DFT results

manganese iron sulfide (Mn3FeS4) (P-43m, cubic) was studied in r²SCAN shifted to the HSE06 gap, where its direct absorption at 589 nm equals 0.00 per μm and its efficiency of an ideal solar cell 0.5 μm thick by direct absorption equals 8.1 %.
Within r²SCAN+rVV10, C2H10AlB5N2O10 (Pc, monoclinic) is found to have an electrons per atom (filled shells, N 2p) of 3.9, a band centre from the valence band top (filled shells, N 2p) of -6.56 eV, an electrons per atom (filled shells, H 1s) of 0.6, a band centre from the valence band top (filled shells, H 1s) of -5.72 eV, an electrons per atom (filled shells, Al 3p) of 0.7 and a band centre from the valence band top (filled shells, Al 3p) of -3.71 eV.